DFT results

Compound	Symmetry	System	Theory	Remark	Surface energy γ [J m⁻²]
BaCaZnAs2	Cmc2_1, no. 36	(110) surface, d_slab = 16.7 Å	DFT (PBEsol)	-	0.90
Mg2Zn3S3Te2	R3m, no. 160	(11-20) surface, d_slab = 4.1 Å	r²SCAN+SOC	doubtful: it includes the strain energy of another functional's geometry	0.34